Formula  Space group  Case  Method  Remark  Result  observed
ilmenite-type MgGeO3  #148  -  r2SCAN meta-GGA  -  heat of formation -2.35 eV/atom  MgGeO3 (phase not stated): formation enthalpy -1208.3 kJ/mol, or -2.5046 eV/atom (298 K)
K3SbSeS3  #161  -  HSE06 hybrid DFT  -  calculated bandgap energy 3.18 eV  -
LiBiO2  #72  -  the RPA on parting layers (on PBEsol's orbitals, with r²SCAN+rVV10's spacing and relaxation)  -  RPA exfoliation energy 25.0 meV/Å²  -
Ta4ZnB(001) surface  #124  -  DFT (PBEsol)  -  specific surface energy 2.89 J/m²  -
Fe2(CH4N2S)2(NO)4(S2O3)  P-1  (010) surface  r2SCAN meta-GGA  on (010), next to Fe and S  r2SCAN dissociative adsorption energy of H2 (adjacent fragments) 1.04 eV  -
Ca2Rh4PtB4  #69  -  r2SCAN meta-GGA  -  net magnetization 0.00 Bohr magnetons per atom  -
Ag2BeGeS4  #82  -  DD-RSH-CAM with spin-orbit coupling  -  calculated bandgap energy 3.14 eV  -
In5Bi2  #12  -  r2SCAN meta-GGA  -  V/N 29.6 A^3/atom  -
Ca4LaO(BO3)3  Cm  -  G₀W₀@r²SCAN (with r²SCAN's spin-orbit coupling added)  -  minimum vertical band gap from one-shot GW with spin-orbit coupling 7.19 eV; calculated ΔEg (direct minus fundamental, SOC-corrected G0W0) 0.00 eV  -
LaSeS5  #1  -  derived from HSE06, and from the study of self-trapping (r²SCAN+rVV10, with the carrier's self-interaction removed), with any spin-orbit correction  -  calculated band gap (including any spin-orbit correction) minus the self-trapped hole level depth 1.28 eV  -
Zn7FeTa16N32  P1  -  HSE06 hybrid DFT  -  calculated bandgap energy 0.49 eV  -
Li32Ta31NbO64  P-6m2  -  r2SCAN meta-GGA  -  V/N 9.5 A^3/atom  -
CaPb2Br6  #166  -  r²SCAN+rVV10  -  shear modulus of elasticity 8 GPa; elastic modulus (E) 20 GPa  -
WSiO5  #9  -  r2SCAN meta-GGA  -  net magnetization 0.00 Bohr magnetons per atom  -
Tl3SbS3  #160  -  r²SCAN+rVV10  -  calculated density 7.11 g/cm³; energy relative to competing phases -10 meV atom⁻¹; cohesive energy Ec 3.13 eV/atom  -
monazite-type LaAsO4  #14  -  r2SCAN meta-GGA  -  calculated density 5.53 g/cm³; energy relative to competing phases -186 meV atom⁻¹; cohesive energy Ec 5.64 eV/atom  -